Computed values

Ge-Si bond breaking by HF2⁻(aq) in SiGe modeled as a GeH(SiH3)F-SiH3 cluster, 3 additional explicit H₂O, etchant at 1 mol L⁻¹, associative reaction path | LC-ωPBE-D3(BJ)/SMD//B3LYP-D4 (remark: this method missed its lab check; no saddle was found, so a constrained structure stands in for it) | ΔG(isolated reactants → transition state 2) for cleavage of the Ge–Si bond at 25 °C: 161.8 kJ/mol
bare Mo(110), reaction RuCp2 → Ru(C5H5)* + C5H5* (RuCp2 = bis(cyclopentadienyl)ruthenium), 1.12 nm² cell, gas at 10 Pa | transition-state theory on rev-vdW-DF2//r²SCAN+rVV10 (remark: this method missed its lab check on sticking probabilities; a higher saddle may lie on the way; crowded by its periodic images; the adsorbed molecule has a nearly broken bond; with estimated vibrations) | log10 of the rate constant from the adsorbed state in s⁻¹ at 250 °C: 2.7
the reaction Ru(C2H5)Cp(CO)2* → Ru(C2H5)Cp(CO)* + CO* on Ru(0001) | optB88-vdW//rev-vdW-DF2 (remark: this method puts whole depositions too far uphill) | reaction energy relative to isolated adsorbed species, without coadsorbate interactions: -0.60 eV
OH-terminated amorphous SiO2 (4.1 OH nm⁻²), reaction O-H* + MoCl5 → O-MoCl4* + HCl at a full inhibitor layer of tris(dimethylamino)(methyl)silane (bound by SiMe(NMe2)3 + H* → SiC5H15N2* + C2H7N; 1.4 per nm²), 1.45 nm² supercell | rev-vdW-DF2//r²SCAN+rVV10 (remark: not checked against measurements; one patch of a glass that a learned potential made; the slab has a lower form) | overall reaction energy, separated reactants to separated products: -0.07 eV